Ca₂Ga₃MgZn₄ in P4̄m2 | r²SCAN | mean interband ε2 from 800 to 2500 nm: 24
CHf₄NP₂ in P3̄m1 | r²SCAN | mean interband ε2 from 800 to 2500 nm: 19
Zr2Cu2Zn in P4/mbm | r²SCAN | mean interband ε2 from 800 to 2500 nm: 34
Hf₆Ti₂Zr in P6/mmm | r²SCAN | mean interband ε2 from 800 to 2500 nm: 41